r2SCAN+rVV10 gives GaEt3 adsorbed on Si(100)-(2×1), with one OH and one H on each dimer, and every OH on the same side of the row (molecularly adsorbed at 0.85 per nm²) (remark: not checked against measurements) an adsorption energy (negative if bound) of -1.02 eV.
rev-vdW-DF2//r2SCAN+rVV10 predicts that HNEtMe adsorbed on amorphous HfO2 with 6.7 OH per nm² (molecularly adsorbed at 0.84 per nm²) (remark: not checked against measurements; one small patch, and a learned potential made the glass) has an adsorption energy (negative if bound) of -1.19 eV.